With r2SCAN+rVV10, we obtain for glassy Zr–Ba–Ti–O (26.9 at.% Zr, 6 at.% Ba, 2.5 at.% Ti and 64.7 at.% O) (remark: a learned potential made the glass) a density of 5.364 g/cm³, a Young's modulus of 113 GPa, a mean coordination of the cations of 6.66, a mean bond length of 2.268 Å and a formation energy of -3.59 eV/atom. Calculations on glassy La–Ti–O (22.6 at.% La, 14.5 at.% Ti and 62.9 at.% O) with r2SCAN+rVV10 (remark: a learned potential made the glass) yield a density of 5.553 g/cm³, a Young's modulus of 93.5 GPa, a mean coordination of the cations of 6.48, a mean bond length of 2.316 Å and a formation energy of -3.64 eV/atom. With r2SCAN+rVV10, we obtain for amorphous Hf56La27Si17 oxynitride with 34% N (remark: a learned potential made the glass) a density of 7.749 g/cm³, a Young's modulus of 124 GPa, a mean coordination of the cations of 5.90, a mean bond length of 2.207 Å and a formation energy of -2.92 eV/atom. With r2SCAN meta-GGA, we obtain for amorphous Co40Fe40Cr10Ta10 (remark: a learned potential made the glass) a density of 9.346 g/cm³, a mean coordination of 12.7, a mean bond length of 2.612 Å and a formation energy of 0.124 eV/atom. Calculations on amorphous Fe74P18B8 with r2SCAN meta-GGA (remark: a learned potential made the glass) yield a density of 7.034 g/cm³, a mean coordination of 11.9, a mean bond length of 2.514 Å and a formation energy of -0.0987 eV/atom. With r2SCAN+rVV10, we obtain for glassy Hf–Zr–Al–O–N (23.5 at.% Hf, 8.6 at.% Zr, 3.6 at.% Al, 54.1 at.% O and 10.3 at.% N) (remark: a learned potential made the glass) a density of 8.066 g/cm³, a Young's modulus of 146 GPa, a mean coordination of the cations of 6.00, a mean bond length of 2.096 Å and a formation energy of -3.31 eV/atom. With r2SCAN+rVV10, we obtain for glassy Si–Al–O–N (22.1 at.% Si, 18.8 at.% Al, 32.5 at.% O and 26.6 at.% N) (remark: a learned potential made the glass) a density of 2.950 g/cm³, a Young's modulus of 170 GPa, a mean coordination of the cations of 4.12, a mean bond length of 1.762 Å and a formation energy of -2.15 eV/atom. Calculations on glassy Al–La–Hf–O (24.9 at.% Al, 8.2 at.% La, 5.8 at.% Hf and 61.2 at.% O) with r2SCAN+rVV10 (remark: a learned potential made the glass) yield a density of 5.165 g/cm³, a Young's modulus of 130 GPa, a mean coordination of the cations of 5.40, a mean bond length of 2.062 Å and a formation energy of -3.44 eV/atom.